Computed values

r2SCAN+U predicts that europium magnesium molybdenum oxide (EuMg$_3$Mo$_6$O$_{16}$) [Pm] has a volume of 12 Å^3/atom.